{"compound": "near-interface N_O with added H in a-SiO2/a-InGaZnO4 (model 2)", "system": "within non-crystalline InGaZnO4, 1.5 Å from interface no. 1", "method": "HISS", "remark": "one site in one model; the passivant doesn't stay bonded at the defect; a nearby site is lower; a lower state of another sort isn't counted; includes a wider rearrangement of the stack; an unsure charge correction; its depth differs with its charge; the same calculation in HSE06 missed its lab check", "E(+4/0) − EV, with EV of amorphous InGaZnO4 [eV]": 2.00}
{"compound": "O-vacancy defect near the interface of an amorphous HfO2 film on amorphous InGaZnO4", "system": "z = 0.8 Å into a-HfO2 (z = 0 at interface 1), bonding neighbors: 1 Ga, 2 Hf, 1 Zn", "method": "r2SCAN", "remark": "one site in one model; one charge is only metastable; a nearby site is lower; a lower state of another sort isn't counted; includes a wider rearrangement of the stack; not converged with the cell's size; a lower structure may be missing; the same calculation in HSE06 missed its lab check", "E(+2/0) − EV, with EV of amorphous InGaZnO4 [eV]": 2.90}
{"compound": "O vacancy with added NH near the a-Al2O3/a-InGaZnO4 interface", "system": "within non-crystalline InGaZnO4, 0.7 Å from interface no. 2", "method": "HISS", "remark": "one site in one model; the passivant doesn't stay bonded at the defect; includes a wider rearrangement of the stack; an unsure charge correction; the same calculation in HSE06 missed its lab check", "E(+4/+2) − EV, with EV of amorphous InGaZnO4 [eV]": 1.03}